First-principles data

| formula | space group | functional | zero-frequency electronic refractive index | ion-clamped dielectric constant | index of refraction at 589 nm | birefringence Δn at long wavelengths | refractive-index anisotropy at 589 nm | Abbe number (νd) |
|---|---|---|---|---|---|---|---|---|
| orthorhombic K2NaCdBr5 (potassium sodium cadmium bromide) | Cmc21, orthorhombic | r²SCAN+rVV10 shifted to the HSE06 gap | 1.77 | 3.12 | 1.80 | 0.026 | 0.030 | 28 |